Calculated properties

Compound & Space group & Case & Theory & Density of states within about 0.4 eV of the Fermi level [states/eV per atom] \\
\hline
La8Ru3Pt2 & P-1 & neutral Pt-on-La antisite (next to 2 Pt and 2 Ru), 26-atom cell & hybrid DFT (HSE06) & 0.560 \\
Sn$_3$TaS$_4$Se$_4$ & No. 10 & - & HSE12s & 0.144 \\